Computed values

The (110) facet of tiemannite (HgSe) (10.9 Å film) was studied in HSE06 hybrid DFT, where its ionisation energy equals 5.76 eV. As measured, HgSe (F-43m) has an ionisation energy of 5.8 eV (photoelectric threshold).
A neutral missing O atom (next to 3 Ga) in trigonal In2GaAlO4 (space group P-3m1) (32-atom cell, from the pure elements) was studied in MACE-MPA-0 (machine-learned potential), where its ΔEf equals 3.86 eV.
Within GFN1-xTB (tight binding), a Ga-for-Si substitution (next to 3 C and 1 Ge) in trigonal Si3CGe2 (space group P3m1) (under +2.25% of biaxial strain in the (0001) plane (on the ordered crystal's own axes), 8.33% Ga) is found to have a DOS within ~0.4 eV of EF of 0.161 states/eV per atom.
Within PBE+D3(BJ), a sheet of monoclinic ZrSnS2Se2 (space group P2/m) (1 layer) is found to have an average nearest-neighbor distance of 2.620 angstrom, a thickness between the outermost atoms of 3.256 angstrom, an a-axis length of 3.713 angstrom and a b lattice parameter of 6.555 angstrom.